Compound  Space group  System  Functional  Remark  Result
intermetallic Li$_{2}$PdGa  F-43m  -  TASK  not checked against measurements  product ρλ of resistivity and mean free path (constant mean free path) 8.31 ×10⁻¹⁶ Ω m²
intermetallic CaAuGa  Pnma  r2SCAN structure, axes b < a < c  DFT-r2SCAN  -  product ρλ of resistivity and mean free path (constant mean free path, along a) 28.8 ×10⁻¹⁶ Ω m²; product ρλ of resistivity and mean free path (constant mean free path, along b) 16.3 ×10⁻¹⁶ Ω m²; product ρλ of resistivity and mean free path (constant mean free path, along c) 15.6 ×10⁻¹⁶ Ω m²; product ρλ of resistivity and mean free path (constant mean free path, from the conductivity's mean over directions) 18.7 ×10⁻¹⁶ Ω m²